DFT results

δ-Ni3Nb / PBEsol / DOS within ~0.2 eV of E_F: 0.651 states/eV per atom
ordered Zr0.5Ti0.5O2 [Pc], [100] axis strained by +1.5%, remaining dimensions unchanged / PBEsol / mean nearest-neighbour distance: 1.920 angstrom / shortest bond length from Ti to its first coordination sphere: 1.839 angstrom / longest Ti bond length in the first coordination shell: 2.075 angstrom